Calculated properties

rev-vdW-DF2 gives Li2NaO9 in Imm2 (remark: doubtful: it includes the strain energy of another functional's geometry) an energy of formation of -0.76 eV/atom.
DFT-r2SCAN gives BeCa2N2 in I4/mmm a lowest optical phonon at the zone centre (negative if imaginary) of 171.8 cm⁻¹, a mean lattice thermal conductivity at 300 K of 15.42 W/(m K), a lattice thermal conductivity across the c axis at 300 K of 16.68 W/(m K), a lattice thermal conductivity along the c axis at 300 K of 12.89 W/(m K) and a mean lattice thermal conductivity at 300 K with a single isotope of each element of 16.00 W/(m K).